DFT results

monoclinic AlInGa4P4As2 [Cm, monoclinic] was studied in PBEsol, where its calculated band gap equals 1.19 eV.
Within optB88-vdW, a (010)-oriented orthorhombic platinum digermanide surface [Pnnm, orthorhombic] (9.3 Å thick film) is found to have a calculated band gap of 0.00 eV. In experiments on bulk PtGe2 (Pnnm), the band gap is 0 eV (metallic, no gap).
Within HSE06@PBE, a (001)-oriented B1 yttrium mononitride surface (12.3 Å thick film) is found to have a calculated band gap of 1.36 eV. Measurements on bulk YN (Fm-3m) find a band gap of 1.5 eV.
GaAlSb2 [R3m] was studied in PBE0@PBE, where its calculated band gap equals 1.18 eV.
InGa3AsPSb2 [Cm] was studied in AM05, where its calculated band gap equals 0.00 eV.
A sheet of In2TeS was studied in PBEsol, where its calculated band gap equals 0.82 eV.
The (10-10) surface of Cd3MgZn2O6 [P31m] (15.2 Å film) was studied in HSE06@PBE, where its calculated band gap equals 2.09 eV.
The (11-20) surface of WP [P-6m2] (8.0 Å film) was studied in PBE, where its calculated band gap equals 0.00 eV. Measurements on bulk WP (B31, Pnma) find a band gap of 0 eV (a metal, no gap).
The (11-20) surface of alpha-LiGaO2 [R-3m] (8.7 Å film) was studied in PBE, where its calculated band gap equals 2.75 eV. Measurements on bulk LiGaO2 (Pna21) find a band gap of 5.2 eV.
Within PBE, triclinic Os2Ru2GeSn3 [P1, triclinic] is found to have a calculated band gap of 0.00 eV.
A slab model of the (110) surface of triiron aluminide (thickness t ≈ 8 Å) was studied in PBEsol, where its calculated band gap equals 0.00 eV.
Within AM05, orthorhombic Ni2Pt4Si3 [Amm2, orthorhombic] is found to have a calculated band gap of 0.00 eV.